GW (G0W0 from HSE06) predicts that LiAgMgSiSe3Te (space group P1) has a calculated band gap of 2.8 eV. HSE06 gives Hg4SSeTe2 (space group #121) (+2.4% uniaxial strain along [110]) a volume of 32 Å³/atom. r2SCAN+rVV10 gives ZnMnF6 (space group #148) a formation energy of -2.7 eV/atom. PBEsol predicts that Sr4Au4InAg3 (space group #1) has a volume of 25 Å³/atom. LDA gives CsAlSi (space group P63/mmc) an elastic constant C44 of 13.72 GPa, a Poisson's ratio (Hill average) of 0.231, a longitudinal speed of sound in a polycrystal of 4.404 km/s, a transverse speed of sound in a polycrystal of 2.604 km/s and an elastic Debye temperature of 274.3 K. TASK gives Ca3Ta2O8 (space group #12) a hole mass (harmonic mean over directions) of 2.820 m_e. HSE06+D3(BJ) predicts that ZrTiSnS6 (space group P3m1) (remark: without LO-TO splitting) has a highest zone-center phonon of 393 cm-1. LDA predicts that InY2Ag (space group #123) has a formation energy of -0.5 eV/atom.